Computed values

Compound  Space group  Case  Theory  Result
lithium gallium selenide  R3m  +2.4% shear strain between [1-100] and [0001]  PBE  mean nearest-neighbour (NN) spacing 2.410 angstrom; distance from gallium to the closest atom in its first coordination shell 2.317 angstrom; longest center-to-vertex distance in the Ga coordination polyhedron 2.586 angstrom
BiSb5Te9  Cm  +2.4% biaxial strain in the (001) plane, other dimensions held  PBE+D3(BJ)  mean nearest-neighbour (NN) spacing 3.065 angstrom; distance from tellurium to the closest atom in its first coordination shell 3.017 angstrom; longest center-to-vertex distance in the Te coordination polyhedron 3.241 angstrom
InAlN2  P3m1  on the lattice of InGaN2  PBEsol  mean nearest-neighbour (NN) spacing 1.994 angstrom; ⟨d_NN⟩ (Al site, 4-fold coordination) 1.985 angstrom
In2Sc3N5 (indium scandium nitride)  R-3m  on the lattice of Y2Sc3N5  PBEsol  mean nearest-neighbour (NN) spacing 2.304 angstrom; ⟨d_NN⟩ (In site, 6-fold coordination) 2.351 angstrom
ScLaBiAlO6  R3  on the lattice of ScLaBiFeO6  PBEsol  mean nearest-neighbour (NN) spacing 2.062 angstrom; ⟨d_NN⟩ (Al site, 6-fold coordination) 1.965 angstrom
TiMo2ReS8 (titanium molybdenum rhenium sulfide)  Imm2  +1% uniaxial strain along [100], other dimensions held  PBE+D3(BJ)  mean nearest-neighbour (NN) spacing 2.392 angstrom; distance from titanium to the closest atom in its first coordination shell 2.390 angstrom; longest center-to-vertex distance in the Ti coordination polyhedron 2.434 angstrom
TaTiCN  P4/mmm  +1.8% shear strain between [001] and [100]  r2SCAN  mean nearest-neighbour (NN) spacing 2.179 angstrom; distance from carbon to the closest atom in its first coordination shell 2.179 angstrom; longest center-to-vertex distance in the C coordination polyhedron 2.188 angstrom
TaNbMo2Ir4Si4  Pm  -2.4% biaxial strain in the (001) plane, other dimensions held  PBEsol  mean nearest-neighbour (NN) spacing 2.414 angstrom; distance from niobium to the closest atom in its first coordination shell 2.596 angstrom; longest center-to-vertex distance in the Nb coordination polyhedron 3.290 angstrom
Hg3Se2Te  P-3m1  on the lattice of Pb3Se2Te  r2SCAN  mean nearest-neighbour (NN) spacing 3.106 angstrom; ⟨d_NN⟩ (Hg site, 6-fold coordination) 3.150 angstrom
EuPdPtAs2 (europium palladium platinum arsenide)  P4/nmm  +3% biaxial strain in the (001) plane, other dimensions held  PBE  mean nearest-neighbour (NN) spacing 2.727 angstrom; distance from palladium to the closest atom in its first coordination shell 2.529 angstrom; longest center-to-vertex distance in the Pd coordination polyhedron 2.598 angstrom
ScGaN2 (scandium gallium nitride)  P3m1  on the lattice of InGaN2  LDA  mean nearest-neighbour (NN) spacing 2.000 angstrom; ⟨d_NN⟩ (Sc site, 4-fold coordination) 2.077 angstrom
VSe2  -  sheet  PBE  mean nearest-neighbour (NN) spacing 2.497 angstrom; z_max − z_min of the atomic positions 3.158 angstrom; lattice constant a 3.351 angstrom; ⟨d_NN⟩ (V site, 6-fold coordination) 2.497 angstrom